Computed values

r2SCAN meta-GGA gives an O atom (bonded to 1 In, 1 Ga and 2 Zn; 2.69 Å from the defect) at an O vacancy holding one H (charge -1; as H on metal; the missing O was bonded to 1 In and 2 Ga; nearest metals Ga at 1.5 Å, Zn at 1.6 Å, Zn at 2.3 Å, Ga at 2.5 Å and Ga at 3.0 Å) in amorphous InGaZnO4 (a-InGaZnO4) (remark: such values missed their lab check; a learned potential made the glass; metals trap two of the electrons, and in HSE06 such forms are almost never as stable as charge +1) an oxygen-17 quadrupolar coupling C_Q of -2.34 MHz and a ηQ of 0.36.